Computed values

An O atom (bonded to 1 In, 1 Ga and 1 Zn; to 2 In and 1 Zn without the defect; 3.87 Å from the defect) at interstitial H (charge -1; as a hydroxyl; nearest metals Ga at 2.5 Å, Zn at 2.5 Å, Ga at 2.9 Å, Zn at 2.9 Å and Zn at 3.2 Å) in amorphous InGaZnO4 of low density (4.75 g/cm³) was studied in DFT-r2SCAN (remark: not checked against measurements; a learned potential made the glass; metals trap two of the electrons, and in HSE06 such forms are almost never as stable as charge +1; includes a lasting rearrangement of the glass; without the cell's charged background, about 0.2 eV higher per unit of positive charge; with the core hole its sign may differ), where its initial-state O 1s binding-energy shift (relative to its element's mean in the defect-free film) equals 0.15 eV and its initial-state O 1s binding-energy shift (relative to the same atom without the defect) equals 0.26 eV.